First-principles data

Calculations on a Cu self-adatom on Cu(100) with 25 at.% Mg in the outermost layer with transition-state theory on PBEsol with r2SCAN+rVV10's prefactor (remark: not checked against measurements; the adatom is metastable, as it's lower once it enters or rearranges the surface; the added element's arrangement is assumed) yield a hopping rate per path in the easiest direction at 25 °C of 630 s⁻¹, a hopping rate per path in the easiest direction at 100 °C of 68000 s⁻¹, a hopping rate per path in the easiest direction at 250 °C of 1.4e+07 s⁻¹ and a hopping rate per path in the easiest direction at 400 °C of 2.7e+08 s⁻¹. With transition-state theory on RPBE with r2SCAN+rVV10's prefactor, we obtain for a single Ru adatom on the W(110) surface alloy with 25 at.% Mg in the outermost layer (remark: not checked against measurements; the added element's arrangement is assumed) a hopping rate per path in the easiest direction at 25 °C of 3.4e-21 s⁻¹, a hopping rate per path in the easiest direction at 100 °C of 1.5e-14 s⁻¹, a hopping rate per path in the easiest direction at 250 °C of 5.6e-07 s⁻¹ and a hopping rate per path in the easiest direction at 400 °C of 0.0088 s⁻¹. With transition-state theory on r2SCAN+rVV10, we obtain for a single Cu adatom on Mo(1 ML, pseudomorphic)/Ru(0001) (remark: not checked against measurements; the added element's arrangement is assumed; only a scale, as the barrier is under 3 kT) a hopping rate per path in the easiest direction at 100 °C of 1.6e+11 s⁻¹, a hopping rate per path in the easiest direction at 250 °C of 3.2e+11 s⁻¹ and a hopping rate per path in the easiest direction at 400 °C of 4.7e+11 s⁻¹. With transition-state theory on r2SCAN+rVV10 with RPBE's prefactor, we obtain for a single Ru adatom on Co(0001) with Au in a quarter of its top layer (remark: not checked against measurements; the added element's arrangement is assumed) a hopping rate per path in the easiest direction at 25 °C of 0.32 s⁻¹, a hopping rate per path in the easiest direction at 100 °C of 130 s⁻¹, a hopping rate per path in the easiest direction at 250 °C of 110000 s⁻¹ and a hopping rate per path in the easiest direction at 400 °C of 5e+06 s⁻¹. Calculations on a single Ru adatom on Mo(110) with Au in a quarter of its top layer with transition-state theory on r2SCAN+rVV10 (remark: not checked against measurements; the added element's arrangement is assumed) yield a hopping rate per path in the easiest direction at 25 °C of 4.8e-13 s⁻¹, a hopping rate per path in the easiest direction at 100 °C of 4.3e-08 s⁻¹, a hopping rate per path in the easiest direction at 250 °C of 0.019 s⁻¹ and a hopping rate per path in the easiest direction at 400 °C of 25 s⁻¹. Calculations on a single Cu adatom on the Ta(110) surface alloy with 25 at.% Ni in the outermost layer with transition-state theory on r2SCAN+rVV10 with PBEsol's prefactor (remark: not checked against measurements; the program warned about an electronic state; the slab's magnetism may be an artefact; the added element's arrangement is assumed) yield a hopping rate per path in the easiest direction at 25 °C of 120 s⁻¹, a hopping rate per path in the easiest direction at 100 °C of 14000 s⁻¹, a hopping rate per path in the easiest direction at 250 °C of 3.3e+06 s⁻¹ and a hopping rate per path in the easiest direction at 400 °C of 6.8e+07 s⁻¹.